Computed values

* NiPd3Fe3Mn (Pmm2), at a pressure of 4 GPa: r²SCAN V/N 13.1 Å³/atom